First-principles data

r²SCAN predicts that Sr2CoRuO6 in P4/mbm has a computed electronic band gap of 0.0 eV.
r²SCAN predicts that Pt7Ag8Sn in #166 has a volume of 16 A^3/atom.
HSEsol predicts that MgAl6Si4C9 in #15 has a magnetic moment per atom of 0.0 μB/atom.
HSE predicts that Li2H3IO6 in P21/m has a computed electronic band gap of 4.5 eV.
HSE predicts that AgZn6AlTe2S6 in #8 has a computed band gap with SOC of 2.28 eV.
r²SCAN+rVV10 gives the (101) facet of Cs2GeCl4 in #62 a surface energy σ of 0.2 J/m².
r²SCAN+rVV10 gives Y10O9(O2)6 in #1 a calculated density of 5.23 g cm⁻³, a ΔE vs. competing phases of 39 meV atom⁻¹ and an E_coh per atom of 6.48 eV atom⁻¹.
r²SCAN predicts that Hf6Sn3C4 in P63/mmc has a magnetic moment per atom of 0.0 μB/atom.
r²SCAN gives the (100) surface of BiBO3 in P213 an ionization potential of 6.2 eV.
r²SCAN predicts that HfFe in #221 has a largest atomic magnetic moment of 0.92 μ_B, a μ_0M_s of 0.00 T, a modulus of the electron spin polarization P(EF) of 0.00 % and a min(E_non-FM) − EFM of -14 meV per magnetic atom.
r²SCAN gives the (0001) facet of Li6Ti12Cu2B32Br in #166 a vacuum work function of 4.1 eV.
r²SCAN predicts that MgNiGa2 in #63 has a calculated density of 6.06 g cm⁻³, a ΔE vs. competing phases of -2 meV atom⁻¹, an E_coh per atom of 3.35 eV atom⁻¹ and a DOS at the Fermi level of 0.33 per eV per atom.
r²SCAN+rVV10 predicts that the (0001) facet of KLa2SbTe2 in #164 has a surface energy σ of 0.5 J/m².
rev-vdW-DF2 gives BOBr in #62 a magnetic moment per atom of 0.0 μB/atom.
r²SCAN predicts that Na3ReO4(O2) in I4/mcm has a volume of 14 A^3/atom.
r²SCAN gives double perovskite Cs2NaScF6 an ε_elec from r2SCAN of 2.29.
r²SCAN+U predicts that K6Fe6SnSi17O48 in #1 has a largest atomic magnetic moment of 3.85 μ_B, a μ_0M_s of 0.00 T and a min(E_non-FM) − EFM of -6 meV per magnetic atom.
r²SCAN+rVV10 predicts that InAl2As3 in #31 has a shear elastic modulus of 38 GPa and a tensile modulus of 97 GPa.
r²SCAN gives the (101) facet of Ti2MnAl in #51 (no spin) a surface energy σ of 2.2 J/m².
r²SCAN predicts that FePd3 in #123 has a computed electronic band gap of 0.0 eV. When FePd3 (Pm-3m) is measured, the band gap is 0 eV (a metal, no gap).
r²SCAN gives the (0001) surface of La12RuIr6 in R-3 a vacuum work function of 2.4 eV.
HSE predicts that Cd2InGaGe2N6 in #1 (carriers: electrons) has an effective mass m* of electrons along the axis of smallest mass from the HSE06 hybrid functional of 0.17 mₑ, a me* (HSE06, heaviest direction) of 0.18 mₑ, an assured electron density-of-states effective mass (HSE06) of 0.17 mₑ, an n-type Fermi surface complexity factor Nv*K* from HSE06 of 1, an assured n-type complexity factor calculated with the HSE06 hybrid functional of 1 and a minimum vertical separation between the two lowest conduction bands near the CBM (HSE06) of 2.63 eV.
r²SCAN gives ThTa2 in #194 a magnetic moment per atom of 0.0 μB/atom.
r²SCAN+rVV10 gives Cs8PdI6 in #139 an incompressibility of 13 GPa.